First-principles data

According to PBE, InW in Pm-3m (remark: doubtful: it includes the strain energy of another functional's geometry) has a ΔE_mix vs. Im-3m W and Im-3m In of 1032 meV per atom.